{"compound": "TlGaSe2", "system": "sheet", "method": "GGA-PBEsol", "remark": "doubtful", "electron affinity (EA) [eV]": 4.39}
{"compound": "SnCdSe2 (tin cadmium selenide)", "system": "free-standing 2D crystal, +3% uniaxial strain along a shortest lattice vector", "method": "r2SCAN meta-GGA", "remark": "doubtful", "electron affinity (EA) [eV]": 4.22}
{"compound": "Bi5 Sb1 Te9", "system": "free-standing 2D crystal, +1% biaxial strain in its plane", "method": "DFT-LDA", "electron affinity (EA) [eV]": 4.82}
{"compound": "ZrSe2 (zirconium selenide)", "system": "free-standing 2D crystal", "method": "PBE+rVV10L", "electron affinity (EA) [eV]": 5.15}
{"compound": "Bi1 Sb1 Te3", "system": "free-standing 2D crystal", "method": "DFT-LDA", "electron affinity (EA) [eV]": 4.55}
{"compound": "InTe (indium telluride)", "system": "free-standing 2D crystal", "method": "PBE+D4", "electron affinity (EA) [eV]": 3.48}
{"compound": "HgBr2", "system": "sheet", "method": "GGA-PBE", "electron affinity (EA) [eV]": 4.95}
{"compound": "I3 Sb1", "system": "free-standing 2D crystal, -0.8% biaxial strain in its plane", "method": "DFT-LDA", "electron affinity (EA) [eV]": 3.83}